{"compound": "a-InGaZnO4", "system": "O atom (neighbours Ga at 1.93 Å (which has 4 O), Zn at 1.98 Å (5 O), Zn at 2.14 Å (4 O), In at 2.15 Å (6 O)), no defects, quench #3, broadening = 1 eV, energy calibrated to expt. ZnO peak", "method": "LAK with a full core hole on r2SCAN geometries", "remark": "such values missed their lab check; a learned potential made the glass", "oxygen K-edge XAS onset (0.25 Mb cross-section threshold) [eV]": 532.40, "spectral centroid Ec of the oxygen K-edge absorption in the range 528 to 548 eV [eV]": 538.31, "O K-edge NEXAFS peak position (1st of 3) [eV]": 534.4, "O K-edge absorption peak energy (2nd of 3 peaks) [eV]": 539.3, "hν at O K-edge XAS peak 3 of 3 [eV]": 545.1}
{"compound": "amorphous multicomponent oxide with In, Ga and Zn cations in a mole ratio of 1:3:2", "system": "O atom (neighbours Ga at 1.85 Å (which has 4 O), Zn at 2.10 Å (4 O), In at 2.11 Å (5 O)), no defects, quench #2, broadening = 1 eV, energy calibrated to expt. ZnO peak", "method": "LAK with a full core hole on r2SCAN geometries", "remark": "such values missed their lab check; a learned potential made the glass", "oxygen K-edge XAS onset (0.25 Mb cross-section threshold) [eV]": 531.95, "spectral centroid Ec of the oxygen K-edge absorption in the range 528 to 548 eV [eV]": 538.14, "O K-edge NEXAFS peak position (1st of 2) [eV]": 533.5, "O K-edge absorption peak energy (2nd of 2 peaks) [eV]": 542.8}
{"compound": "amorphous In2O3", "system": "O atom (neighbours In at 2.10 Å (which has 5 O), In at 2.17 Å (5 O), In at 2.27 Å (5 O), In at 2.39 Å (6 O); 2.72 Å from the defect) at an O vacancy (charge 0; the missing O was bonded to 4 In; nearest metals In at 2.0 Å, In at 2.0 Å, In at 2.4 Å, In at 2.7 Å and In at 4.0 Å), 1 eV broadening, energy scale calibrated to ZnO's measured peak", "method": "r2SCAN with half a core hole", "remark": "such values missed their lab check; a learned potential made the glass; it may ionize in a larger cell", "oxygen K-edge XAS onset (0.25 Mb cross-section threshold) [eV]": 531.12, "spectral centroid Ec of the oxygen K-edge absorption in the range 528 to 548 eV [eV]": 537.94, "O K-edge NEXAFS peak position (1st of 3) [eV]": 533.6, "O K-edge absorption peak energy (2nd of 3 peaks) [eV]": 537.9, "hν at O K-edge XAS peak 3 of 3 [eV]": 544.3}
{"compound": "amorphous In-Ga-Zn oxide (In:Ga:Zn = 1:1:4)", "system": "O atom (neighbours Zn at 1.89 Å (which has 4 O), Zn at 1.99 Å (4 O), Zn at 2.03 Å (4 O), Zn at 2.08 Å (4 O)), defect-free, quenched sample 4, 1 eV broadening, energy scale calibrated to ZnO's measured peak", "method": "r2SCAN with a full core hole", "remark": "such values missed their lab check; a learned potential made the glass", "oxygen K-edge XAS onset (0.25 Mb cross-section threshold) [eV]": 532.11, "spectral centroid Ec of the oxygen K-edge absorption in the range 528 to 548 eV [eV]": 538.45, "O K-edge NEXAFS peak position (1st of 2) [eV]": 534.3, "O K-edge absorption peak energy (2nd of 2 peaks) [eV]": 541.2}